IrNiGe4 (P4/mmm) by HSE06 -> mean atomic volume 16.1 Å³/atom
3R-WSe2 (R3m), +0.5% biaxial strain in the (0001) plane by r2SCAN+D3(BJ) -> E(ε) − E(0) 0.711 meV per atom, average in-plane stress (tensile positive) 1.171 GPa
OsPdAs (F-43m) by RPA@r2SCAN -> ΔHf 0.15 eV/atom
C3Ge2Si (P3m1) by r2SCAN -> calculated lowest direct bandgap 3.648 eV
FrFeF6 (R-3) by HSE06 -> ΔHf -2.17 eV/atom
RbCsZn2P2 (P-3m1) by optB86b-vdW -> calculated lowest direct bandgap 0.764 eV
YScIn2N4 (P4mm), -2% biaxial strain in the (001) plane by HISS -> calculated lowest direct bandgap 2.244 eV, E(ε) − E(0) 11.04 meV per atom, average in-plane stress (tensile positive) -7.232 GPa
NaSnI3 (Cmc2_1) by rVV10 -> CBM effective mass 0.44 m0